Compound; Space group; Case; Functional; Remark; Result
Ta; #229; Co diffusion by exchange with a vacancy, occupying the Ta lattice site, associated with a missing Ta atom; PBEsol on r2SCAN geometries; the same calculation in r2SCAN missed its lab check on differences between solutes; "activation energy of diffusion with equilibrium vacancies 4.46 eV; activation energy of diffusion at a fixed vacancy concentration 1.18 eV"
AlNi; #221; Co diffusion by exchange with a vacancy, substitutional on the Al site, paired with an Al vacancy, chemical potentials limited by the elemental phases or spontaneous vacancy formation, competing compounds neglected; PBEsol on r2SCAN geometries; "the same calculation in r2SCAN missed its lab check; an upper bound; diffusion in real samples may be far faster"; "activation energy of diffusion with equilibrium vacancies (Ni-rich) 2.76 eV; activation energy of diffusion with equilibrium vacancies (Al-rich) 3.88 eV"
RuAl; Pm-3m; Ni migration by the vacancy mechanism, on Ru's site, paired with a vacancy of Ru, rich limits set by the pure elements or spontaneous vacancies, ignoring other compounds; optB86b-vdW on r2SCAN geometries; "the same calculation in r2SCAN missed its lab check; diffusion in real samples may be far faster"; "activation energy of diffusion with equilibrium vacancies (Ru-rich) 3.86 eV; activation energy of diffusion with equilibrium vacancies (Al-rich) 2.61 eV"